compound, space group, functional, bulk modulus B [GPa]
Zr₃As, "Cmcm, #63", DFT (r2SCAN), 119
Cu₃Sb (tricopper antimonide), "P3̄, #147", DFT (r2SCAN), 96
HoScRe₃Os, "P6₃mc, #186", DFT (r2SCAN), 231
FeB2, Pmma, DFT (r2SCAN), 224